DFT results

wurtzite ZnO with Mg on 16.7% of the cation sites, (0001) film at -3% biaxial strain, one quasi-random Zn40Mg8O48 cell by PBEsol (remark: not checked against measurements) -> lattice constant a 3.139 Å, lattice constant c 5.352 Å
lanthanum-doped wurtzite AlN (16.7% of cation sites), (0001) film, +1% epitaxial strain, one Al<sub>40</sub>La<sub>8</sub>N<sub>48</sub> SQS supercell by PBEsol (remark: not checked against measurements) -> lattice constant a 3.283 Å, lattice constant c 5.148 Å
IrO<sub>2</sub> (P4<sub>2</sub>/mnm, tetragonal), rutile structure by r²SCAN -> lattice constant a 4.488 Å, lattice constant c 3.161 Å [experiment: a = 4.49, c = 3.14 Å (rutile)]
delta-YH2 (Fm-3m) by RPBE -> lattice constant a 5.247 Å [experiment: a = 5.199 Å (fluorite type)]
Al<sub>0.67</sub>Sc<sub>0.33</sub>N in the flat-layer P6_3/mmc-type hexagonal structure (planarity imposed), 16.7% of cation sites occupied by Ga, on a wurtzite-phase (0001) template at +2% epitaxial strain, single quasirandom Al<sub>24</sub>Sc<sub>16</sub>Ga<sub>8</sub>N<sub>48</sub> supercell by PBEsol (remark: not checked against measurements) -> lattice constant a 3.339 Å, lattice constant c 4.457 Å
anatase TiO<sub>2</sub> supercell of 8 formula units with 2 Ti replaced by Er and 1 O vacancy, lowest-energy config. found, stress σ = 0, s.g. P1, ideal anatase axes a ≤ b by r²SCAN+rVV10 (remark: not checked against measurements; the anatase cell is probably only metastable; the anatase cell is partly reconstructed) -> lattice constant a 3.561 Å, lattice constant b 3.740 Å, lattice constant c 10.590 Å, volume per formula unit 35.11 Å³, largest deviation of a cell angle from 90° 3.6 degrees
polar orthorhombic (Pca21) Hf<sub>0.5</sub>Zr<sub>0.5</sub>O<sub>2</sub>, (111) film, -3% epitaxial strain, one Hf<sub>16</sub>Zr<sub>16</sub>O<sub>64</sub> SQS supercell by r²SCAN (remark: not checked against measurements) -> lattice constant a 5.193 Å, lattice constant b 5.002 Å, lattice constant c 5.033 Å
AlN in the flat-layer P6_3/mmc-type hexagonal structure (planarity imposed), 16.7% of cation sites occupied by In, on a wurtzite-phase (0001) template at -1% epitaxial strain, single quasirandom Al<sub>40</sub>In<sub>8</sub>N<sub>48</sub> supercell by LDA (remark: not checked against measurements) -> lattice constant a 3.122 Å, lattice constant c 4.696 Å
wurtzite AlN with Ca on 16.7% of the cation sites and Zr on 16.7% of the cation sites, (0001) film at -2% biaxial strain, one quasi-random Al32Ca8Zr8N48 cell by r²SCAN (remark: not checked against measurements) -> lattice constant a 3.244 Å, lattice constant c 5.264 Å
anatase TiO2 with 4 Sc for Ti and 4 Ta for Ti in 8 formula units, lowest arrangement found, stress-free, space group P2/c, the ideal anatase cell's axes a ≤ b by r²SCAN+rVV10 (remark: not checked against measurements) -> lattice constant a 3.925 Å, lattice constant b 3.925 Å, lattice constant c 10.184 Å, volume per formula unit 39.21 Å³, largest deviation of a cell angle from 90° 0.6 degrees
Y-doped polar orthorhombic ZrO<sub>2</sub> (Pca2₁) with Y on 6.25% of cation sites and charge-compensating vacancies on 1.56% of O sites, (111) film, +2% epitaxial strain, one Zr<sub>30</sub>Y<sub>2</sub>O<sub>63</sub> SQS supercell by r²SCAN (remark: not checked against measurements) -> lattice constant a 5.336 Å, lattice constant b 5.131 Å, lattice constant c 5.156 Å
magnesium and tantalum co-doped zinc blende GaN, 25 at.% Mg and 12.5 at.% Ta on the cation sublattice, unstressed, disorder represented by a single Ga<sub>30</sub>Mg<sub>12</sub>Ta<sub>6</sub>N<sub>48</sub> quasirandom cell by PBEsol (remark: not checked against measurements) -> lattice constant a 4.594 Å
cubic zinc-blende GaN with Hf substituted on 18.8% of the cation sites and 6.25% of the cation sites left vacant for charge compensation, unstressed, disorder represented by a single Ga<sub>36</sub>Hf<sub>9</sub>N<sub>48</sub> quasirandom cell by PBEsol (remark: not checked against measurements) -> lattice constant a 4.570 Å
ordered Mg<sub>0.75</sub>Hg<sub>0.25</sub> (P6<sub>3</sub>/mmc, hexagonal) by r²SCAN -> lattice constant a 4.817 Å, lattice constant c 8.607 Å [experiment: a = 4.868, c = 8.656 Å (Na3As type)]
zinc and silicon co-doped zinc blende GaN, 12.5 at.% Zn and 12.5 at.% Si on the cation sublattice, unstressed, disorder represented by a single Ga<sub>36</sub>Zn<sub>6</sub>Si<sub>6</sub>N<sub>48</sub> quasirandom cell by LDA (remark: not checked against measurements) -> lattice constant a 4.423 Å
Al<sub>0.75</sub>Sc<sub>0.25</sub>N in the flat-layer P6_3/mmc-type hexagonal structure (planarity imposed), 8.33% of cation sites occupied by Ga, on a wurtzite-phase (0001) template at -1% epitaxial strain, single quasirandom Al<sub>32</sub>Sc<sub>12</sub>Ga<sub>4</sub>N<sub>48</sub> supercell by r²SCAN (remark: not checked against measurements) -> lattice constant a 3.195 Å, lattice constant c 4.588 Å